N6Si2Sr5 (C2/c, no. 15) was studied in DFT-r2SCAN, where its stiffness coefficient c11 equals 165 GPa, its stiffness coefficient c12 equals 67.2 GPa, its stiffness coefficient c13 equals 50.5 GPa, its stiffness coefficient c22 equals 103 GPa, its stiffness coefficient c23 equals 75.1 GPa and its stiffness coefficient c33 equals 171 GPa.